Calculated properties

r²SCAN+rVV10 gives the etch step (*Si)Ge(OH)3 + HCl(g) → *SiH + GeCl(OH)3(g) (HCl breaking the last Ge-Si back bond) on hydrogen-terminated silicon (111) with one Si-H bond per top-layer atom (1.15 nm² cell) a Ge-Cl distance at the transition state (a bond that the reaction forms) of 2.80 Å, a Si-H distance at the transition state (a bond that the reaction forms) of 1.76 Å, a Cl-H distance at the transition state (a bond that the reaction breaks) of 1.85 Å, a Ge-Si distance at the transition state (a bond that the reaction breaks) of 2.72 Å and a lower bound on the transition state's imaginary frequency of 630 cm-1. r²SCAN+rVV10 predicts that the etch step (*Si)2(*SiH)GeH + Cl2(g) → (*Si)2GeHCl + *SiHCl (Cl2 breaking the Ge-Si dimer bond) on Si₀.₅Ge₀.₅(100)-2×1 capped with one H per dimer atom (at a site where one Ge atom starts bonded to H at 1.54, Si at 2.40, Si at 2.41, Si at 2.44 Å, 1.22 nm² cell) (remark: one random arrangement of the alloy) has a Ge-Cl distance at the transition state (a bond that the reaction forms) of 2.70 Å, a Si-Cl distance at the transition state (a bond that the reaction forms) of 4.59 Å, a Cl-Cl distance at the transition state (a bond that the reaction breaks) of 2.28 Å, a Ge-Si distance at the transition state (a bond that the reaction breaks) of 2.75 Å and a lower bound on the transition state's imaginary frequency of 121 cm-1.